Computed values

Compound, Symmetry, System, Functional, Remark, E_f [eV]
Sr₄Bi₃, I4̄3d, "neutral antisite Sr on the Bi sublattice (SrBi), in the bismuth-rich limit, using a cell of 28 atoms", PBE, doubtful: it includes the strain energy of another functional's geometry, 3.26
Ba₂ZrNbO₆, P4/mmm, "neutral interstitial Nb (Nbᵢ), 30 atoms per supercell, pure elements as reference", SevenNet-0 (machine-learned potential), -, 6.39
C15 ZrMo₂, -, "neutral antisite Mo on the Zr sublattice (MoZr), in the molybdenum-rich limit, using a cell of 24 atoms", r2SCAN, -, 1.28
NbSe2, P63/mmc, "neutral Se vacancy (site 1 of 2), 36-atom cell, Nb-rich", vdW-DF-C09, doubtful: it includes the strain energy of another functional's geometry, 1.10
ordered In₀.₅Al₀.₅P, P4̄m2, "neutral interstitial P (Pᵢ), 32 atoms per supercell, pure elements as reference", r2SCAN+rVV10, -, 3.69
ordered Mg₀.₈Zn₀.₂S, C2/m, "neutral S vacancy defect (VS) (next to 6 Mg), 30 atoms per supercell, pure elements as reference", PBE, -, 4.01
GaAl2PAs2, P3m1, "neutral P interstitial, 24-atom cell, from the pure elements", SevenNet-0 (machine-learned potential), -, 2.10
WMoTe4, P-6m2, "neutral H interstitial, 24-atom cell, from the pure elements", LDA, doubtful: it includes the strain energy of another functional's geometry, 0.16
ordered W₀.₂₅Mo₀.₇₅S₂, Pmm2, "neutral interstitial S (Sᵢ), 24 atoms per supercell, pure elements as reference", PBE, doubtful: it includes the strain energy of another functional's geometry, 3.61
V₂MnFe, P4/mmm, "neutral Mn vacancy defect (Va_Mn), 32 atoms per supercell, pure elements as reference", r2SCAN, doubtful: it includes the strain energy of another functional's geometry, 1.86
Li₃BaGaTe₄, P4̄3m, "neutral Li vacancy defect (VLi), 36 atoms per supercell, pure elements as reference", revPBE+D3(BJ), doubtful: it includes the strain energy of another functional's geometry, 0.11
Ga₂AlN₃, Cmc2₁, "neutral antisite Al on the Ga sublattice (AlGa) (site 2 of 2), 24 atoms per supercell, pure elements as reference", PBE, doubtful: it includes the strain energy of another functional's geometry, -1.94
GaAlO₃, R3c, "neutral antisite Al on the Ga sublattice (AlGa), 40 atoms per supercell, pure elements as reference", PET-OMat-S (machine-learned potential), -, -2.95
Pa₃Sb₄, I4̄3d, "neutral interstitial Pa (Paᵢ), in the antimony-rich limit, using a cell of 28 atoms", MACE-MPA-0 (machine-learned potential), -, 4.70
Ba2BiSb2, C2/m, "neutral Ba vacancy, 25-atom cell, from the pure elements", optB88-vdW, -, 3.37
ordered Si₀.₅Ge₂.₅N₄, Cc, "neutral N vacancy defect (VN) (site 5 of 8), 28 atoms per supercell, pure elements as reference", PBEsol, -, 3.48
SiSn, F-43m, "neutral Sn interstitial, 32-atom cell, Sn-rich", r2SCAN, -, 3.73
Y₂Sc₅N₇, R3̄m, "neutral Sc vacancy defect (VSc) (site 3 of 3), 42 atoms per supercell, pure elements as reference", PBE, doubtful: it includes the strain energy of another functional's geometry, 9.49
InAlAsP, P3m1, "neutral P interstitial, 36-atom cell, from the pure elements", SevenNet-0 (machine-learned potential), -, 1.44
Ti₅Ge₃, P6₃/mcm, "neutral interstitial Ge (Geᵢ), in the titanium-rich limit, using a cell of 32 atoms", PBEsol, -, 1.51
HfZrCN, R3m, "neutral Zr vacancy, 28-atom cell, from the pure elements", PBE, -, 5.12
Zr₃SiO₈, P4̄3m, "neutral O vacancy defect (VO) (4-fold site), 48 atoms per supercell, pure elements as reference", PBEsol, -, 6.00
boron subphosphide (B₆P), R3̄m, "neutral B vacancy defect (VB) (next to 5 B and 1 P), in the phosphorus-rich limit, using a cell of 28 atoms", PBEsol, doubtful: it includes the strain energy of another functional's geometry, 4.64
ordered In₀.₈Ga₀.₂P, Cm, "neutral In vacancy defect (VIn) (site 2 of 4), 30 atoms per supercell, pure elements as reference", MACE-MPA-0 (machine-learned potential), -, 3.20